{"formula": "interstitial hydrogen in amorphous indium gallium oxide (In:Ga = 3:1)", "case": "charge -1, with H bonded to In at 1.84 Å, In at 2.00 Å, and 2.33 Å from the nearest O", "xc": "r²SCAN", "remark": "a learned potential made the glass; this method's wavenumbers just missed their lab check", "maximum harmonic vibrational wavenumber of H [1/cm]": 1489, "net Bader charge of H [e]": -0.44}
{"formula": "an O vacancy holding one H in amorphous Ga-Zn oxide (Ga:Zn = 1:1)", "case": "charge +1, with H bonded to Ga at 1.63 Å, Zn at 1.83 Å, and 2.60 Å from the nearest O", "xc": "r²SCAN", "remark": "a learned potential made the glass; this method's wavenumbers just missed their lab check", "maximum harmonic vibrational wavenumber of H [1/cm]": 1644, "net Bader charge of H [e]": -0.46}